{"compound": "MgO", "system": "Cl migration by the vacancy mechanism, rock-salt, on O's site, paired with a vacancy of O, charge +3", "method": "r2SCAN", "remark": "this method missed its lab check", "migration barrier (in all three dimensions) [eV]": 2.17}
{"compound": "wurtzite BeO", "space_group": "P6₃mc", "system": "silver hopping between interstitial positions, 1+ charge state", "method": "r2SCAN", "remark": "In r2SCAN a form with the displaced host atom further from the guest, or the host further rearranged, lies up to 0.2 eV below the lowest compact form", "migration barrier (within the (0 0 1) plane) [eV]": 0.84, "upper bound on the migration barrier (in all three dimensions) [eV]": 1.18}
{"compound": "tetragonal SnO", "space_group": "P4/nmm", "system": "aluminum hopping between interstitial positions, 3+ charge state", "method": "r2SCAN", "remark": "The lowest form's or the saddle's largest moves, in the smaller cell and then in HSE06, add up to over 0.8 Å, so HSE06's value is less sure", "migration barrier (within the (0 0 1) plane) [eV]": 1.88, "upper bound on the migration barrier (in all three dimensions) [eV]": 2.50}
{"compound": "hexagonal BN", "system": "nickel hopping between interstitial positions, neutral charge state", "method": "HSE06", "remark": "In this method r2SCAN's two structures are level within 0.03 eV, so they probably aren't its own minimum and saddle, and its own barrier may be higher; this method missed its lab check", "migration barrier (within the (0 0 1) plane) [eV]": 0.00}
{"compound": "monoclinic HfO₂", "system": "vacancy-mediated silicon diffusion on the hafnium sublattice, 4- charge state", "method": "HSE06", "remark": "this method missed its lab check", "migration barrier (along [1 -1 -1]) [eV]": 5.02}
{"compound": "GaP", "system": "zirconium hopping between interstitial positions, 1+ charge state, unpaired electrons: 3", "method": "HSE06", "remark": "If the spin changes on the way, to 1 unpaired electrons, the barrier in r2SCAN could be as low as 1.49 eV; If the spin changes on the way, to 1 unpaired electrons, the barrier in HSE06 could be as low as 1.59 eV", "migration barrier (in all three dimensions) [eV]": 2.43}
{"compound": "Al2O3", "space_group": "R-3c", "system": "P migration by the interstitial mechanism, corundum, charge -1", "method": "r2SCAN", "migration barrier (in all three dimensions) [eV]": 1.26}
{"compound": "BaSi₇P₁₀", "space_group": "P1", "system": "barium vacancy hopping, ion charge: 2, path: the easiest", "method": "r2SCAN on a learned potential's paths", "migration barrier [eV]": 4.78}
{"compound": "Si", "system": "vacancy-mediated boron diffusion on the silicon sublattice, neutral charge state, unpaired electrons: 1", "method": "HSE06", "migration barrier (in all three dimensions) [eV]": 2.56, "top of the highest hop in which the guest moves [eV]": 2.56}
{"compound": "α-quartz GeO₂", "system": "indium hopping between interstitial positions, 3+ charge state", "method": "r2SCAN", "remark": "this method missed its lab check", "migration barrier (along [0 0 1]) [eV]": 0.43}
{"compound": "ordered Mg₀.₇₅Zn₀.₂₅O", "space_group": "Cm", "system": "magnesium vacancy hopping, ion charge: 2, path: the easiest", "method": "HSE06 on a learned potential's paths", "migration barrier [eV]": 1.30}
{"compound": "InP", "system": "Al migration by the interstitial mechanism, zinc-blende, charge +1", "method": "CCSD(T) embedded in RPA+", "remark": "The program warned of gap_may_close; The region's orbitals weren't clearly set apart from the rest in both structures, so the two regions may not be alike", "migration barrier (in all three dimensions) [eV]": 0.64}
{"compound": "ZnSe", "space_group": "F-43m", "system": "Al migration by the vacancy mechanism, zinc-blende, on Zn's site, paired with a vacancy of Zn, charge -1", "method": "r2SCAN", "migration barrier (in all three dimensions) [eV]": 1.54, "top of the highest hop in which the guest moves [eV]": 1.54}
{"compound": "anatase TiO₂", "system": "vacancy-mediated lanthanum diffusion on the titanium sublattice, 5- charge state", "method": "r2SCAN", "remark": "this method missed its lab check", "migration barrier (along [1 0 0]) [eV]": 2.20}
{"compound": "diamond-cubic C", "system": "gold hopping between interstitial positions, 1+ charge state", "method": "r2SCAN", "migration barrier (in all three dimensions) [eV]": 5.06}
{"compound": "GaSb", "system": "potassium hopping between interstitial positions, 1+ charge state", "method": "RPA+ on HSE06's orbitals", "migration barrier (in all three dimensions) [eV]": 1.48}